Task: estimate the r2SCAN + spin-orbit coupling result for Sr8Bi5Cl (I-4).
Answer: valence spin splitting 0.00 meV, conduction spin splitting 0.00 meV and conduction spin splitting coefficient α 0.12 eV Å